First-principles data

HSE06 ΔSCF on r2SCAN+rVV10 geometries run on AlN(0001) slab with three F adatoms per four first-layer Al atoms, surface Al atom (bonded to 3 N, and to Br of the adsorbate; 1.8 Å below the adsorbate-free surface's top heavy atom) beside intact adsorbed HBr, 1.00 nm⁻² coverage (remark: its lab check passed, but had no case like this; the slab has an unscreened polarization field; the slab's own field lowers the top's lines by roughly 0.55 eV against the substrate's; its calibration, in a metal, may not carry over; at best metastable, as a reacted form is lower; a bond of the surface opens) finished: EB(Al 2p3/2) (adsorbate-free surface E_vac = 0, calibrated to one experimental line) = 80.36 eV
r2SCAN with semicore states run on amorphous Ga-Zn-O with Ga:Zn = 1:2, O atom (bonded to 2 Ga and 1 Zn at 1.85 to 1.95 Å), pristine structure from quench run 7 (remark: such values missed their lab check; a learned potential made the glass) finished: ¹⁷O quadrupole coupling constant (C_Q) = 6.03 MHz